First-principles data

With r2SCAN, we obtain for the (112) surface plane of Zr3SnO8 (zirconium tin oxide) (#121) (top layer O, then O and 2 O, from the bulk band edges) an electron affinity χ of 3.06 eV.